{"compound": "monoclinic TiSiC2", "space_group": "Cm, #8", "system": "under biaxial strain of -1.2% in the (001) plane", "method": "DFT (PBE)", "maximum first-shell bond length around carbon [Å]": 2.063, "lattice strain perpendicular to the (001) planes [%]": 0.925}
{"compound": "orthorhombic SnSi2CGe2", "space_group": "Imm2, #44", "system": "under biaxial strain of +2% in the (001) plane", "method": "DFT (PBEsol)", "maximum first-shell bond length around carbon [Å]": 2.281, "lattice strain perpendicular to the (001) planes [%]": -1.734}
{"compound": "orthorhombic Zn6B2C3O3", "space_group": "Pmm2, #25", "system": "at p = 6 GPa", "method": "DFT (PBE)", "maximum first-shell bond length around carbon [Å]": 2.198, "relative volume change [%]": -5.848}
{"compound": "WSiC2", "space_group": "Cm", "system": "+1% uniaxial strain along [100]", "method": "r2SCAN meta-GGA", "maximum first-shell bond length around carbon [Å]": 2.179, "average strain perpendicular to the loading direction [%]": -0.276}
{"compound": "monoclinic Si8C7Ge", "space_group": "Pm, #6", "system": "under biaxial strain of +2% in the (100) plane", "method": "DFT (PBEsol)", "maximum first-shell bond length around carbon [Å]": 2.066, "lattice strain perpendicular to the (100) planes [%]": -1.177}
{"compound": "orthorhombic WNb2TaC4", "space_group": "Pmm2, #25", "system": "under biaxial strain of +1.5% in the (001) plane", "method": "DFT (PBEsol)", "maximum first-shell bond length around carbon [Å]": 2.276, "lattice strain perpendicular to the (001) planes [%]": -0.883}
{"compound": "monoclinic ordered Ge0.5Si4.5C", "space_group": "Cm, #8", "system": "under biaxial strain of -1.5% in the (010) plane", "method": "r2SCAN meta-GGA", "maximum first-shell bond length around carbon [Å]": 2.073, "lattice strain perpendicular to the (010) planes [%]": 0.850}
{"compound": "monoclinic Si2CGe", "space_group": "Pm, #6", "system": "under biaxial strain of -0.75% in the (001) plane", "method": "DFT (PBEsol)", "maximum first-shell bond length around carbon [Å]": 1.989, "lattice strain perpendicular to the (001) planes [%]": 0.401}
{"compound": "monoclinic Nb6CP5", "space_group": "P2/m, #10", "system": "at p = 3 GPa", "method": "DFT (PBEsol)", "maximum first-shell bond length around carbon [Å]": 2.229, "relative volume change [%]": -1.534}
{"compound": "orthorhombic Si2C3", "space_group": "Imma, #74", "system": "at p = 9 GPa", "method": "DFT (PBEsol)", "maximum first-shell bond length around carbon [Å]": 1.699, "relative volume change [%]": -3.934}
{"compound": "orthorhombic CaCO3", "space_group": "Pnma, #62", "method": "r2SCAN meta-GGA", "maximum first-shell bond length around carbon [Å]": 1.295}
{"compound": "monoclinic GeSiCSn", "space_group": "Cm, #8", "system": "under biaxial strain of +0.75% in the (001) plane", "method": "r2SCAN meta-GGA", "maximum first-shell bond length around carbon [Å]": 1.867, "lattice strain perpendicular to the (001) planes [%]": -0.464}
{"compound": "monoclinic SnSi5C6", "space_group": "C2, #5", "system": "under biaxial strain of +1.6% in the (100) plane", "method": "r2SCAN meta-GGA", "maximum first-shell bond length around carbon [Å]": 2.141, "lattice strain perpendicular to the (100) planes [%]": -0.443}
{"compound": "monoclinic C2Si3", "space_group": "Cm, #8", "system": "uniaxial [100] strain of -2.4%", "method": "DFT (PBEsol)", "maximum first-shell bond length around carbon [Å]": 1.930, "average strain perpendicular to the loading direction [%]": 0.662}
{"compound": "Nb4CN3", "space_group": "Pm", "system": "-1% biaxial strain in the (100) plane", "method": "DFT (PBE)", "maximum first-shell bond length around carbon [Å]": 2.554, "lattice strain perpendicular to the (100) planes [%]": 1.478}
{"compound": "monoclinic Ti5C2N3", "space_group": "C2/m, #12", "system": "under biaxial strain of +0.5% in the (001) plane", "method": "r2SCAN meta-GGA", "maximum first-shell bond length around carbon [Å]": 2.149, "lattice strain perpendicular to the (001) planes [%]": -0.238}